Crystal; Space group; Case; Method; Remark; Result
MgLa₂Co₂ (0 1 0); Immm; 5.7 Å film; DFT (r2SCAN); -; electronic DOS in a window of about ±0.2 eV centered on the Fermi energy 0.727 states/eV per atom
SrY₄Rh₅; P4/mmm; -; DFT (PBEsol); doubtful; electronic DOS in a window of about ±0.2 eV centered on the Fermi energy 0.496 states/eV per atom
Ca₂La₃Ir₂ (1 1 0); C2/m; 11.2 Å film; vdW-DF2; -; electronic DOS in a window of about ±0.2 eV centered on the Fermi energy 0.866 states/eV per atom
ZnAl (1 0 0); P4/nmm; 12.7 Å film; optB88-vdW; -; electronic DOS in a window of about ±0.2 eV centered on the Fermi energy 0.342 states/eV per atom
Sc₂GaTe (0 1 0); Cmcm; 11.0 Å film; MS0; -; electronic DOS in a window of about ±0.2 eV centered on the Fermi energy 0.788 states/eV per atom
ScTi₂Co₃ (1 0 1); P4/mmm; 11.3 Å film; DFT (r2SCAN); doubtful; "electronic DOS in a window of about ±0.2 eV centered on the Fermi energy 0.521 states/eV per atom; degree of spin polarisation around EF 43.19 %; maximum atom-resolved spin moment 1.456 μB"
Sc₅BiSe₄; Immm; -; DFT (r2SCAN); -; electronic DOS in a window of about ±0.2 eV centered on the Fermi energy 0.562 states/eV per atom
Ti2Co2NiSi4; P-3m1; (11-20) surface, 5.7 Å film; hybrid DFT (HSE06); -; electronic DOS in a window of about ±0.2 eV centered on the Fermi energy 0.331 states/eV per atom
VSb₃Se₈; R3̄m; isolated sheet, 1 layer; DFT (r2SCAN); -; "electronic DOS in a window of about ±0.2 eV centered on the Fermi energy 0.265 states/eV per atom; maximum atom-resolved spin moment 1.810 μB"
ZrCoSi; Pnma; (010) surface, 3.8 Å film; DFT-LDA; -; electronic DOS in a window of about ±0.2 eV centered on the Fermi energy 1.127 states/eV per atom
PdAgZnIn; F-43m; (110) surface, 9.0 Å film; WC; -; electronic DOS in a window of about ±0.2 eV centered on the Fermi energy 0.348 states/eV per atom
Pt₂ZnSi₂ (1 1 0); C2/m; 16.5 Å film; optB88-vdW; -; electronic DOS in a window of about ±0.2 eV centered on the Fermi energy 0.272 states/eV per atom
Ru₃Ga₂Al; Cmmm; -; DFT (r2SCAN); -; electronic DOS in a window of about ±0.2 eV centered on the Fermi energy 0.815 states/eV per atom
orthorhombic Ag₃Sn (1 0 0); -; 7.2 Å film; DFT (PBEsol); doubtful; electronic DOS in a window of about ±0.2 eV centered on the Fermi energy 0.306 states/eV per atom
CaMg₂Ir (0 1 0); Cmcm; 10.2 Å film; v2-sregTM; doubtful; electronic DOS in a window of about ±0.2 eV centered on the Fermi energy 0.508 states/eV per atom
Y3N2; R-3m; (11-20) surface, 3.5 Å film; DFT (PBEsol); -; electronic DOS in a window of about ±0.2 eV centered on the Fermi energy 0.960 states/eV per atom